[r²SCAN+rVV10] PbClF(001) (P4/nmm) on top of MgF2(100) (P42/mnm): work of separation W_sep = 0.202 J m-2, shortest nearest-neighbour distance across the interface = 2.74 Å, interfacial dipole shift = -0.184 eV